First-principles data

According to RPBE on r²SCAN geometries, Ga on Hf's site in amorphous Hf41Si11N48 (mean over sites) (remark: not checked against measurements; a learned potential made the glass; some hops end in hardly any well; sites were chosen for an easy hop of the host's atom) has an activation barrier for a jump into an adjacent vacant Hf site of 0.50 eV.